Formula  System  Functional  Remark  Length of the breaking Ru-C bond in the transition state [Å]  abs(ν_imag) at the TS, rigid slab [cm⁻¹]  net Bader charge of the adsorbate at the transition state [e]  ZPE difference between transition state and initial state [eV]
reaction Ru(chd)(CO)3* → Ru(CO)3* + chd* on Ru(10-15) precovered with 11.8 H per nm²  1.69 nm² cell, chd: 1,3-cyclohexadiene  rev-vdW-DF2  DFT didn't follow the whole path  3.37  66  -1.18  -0.12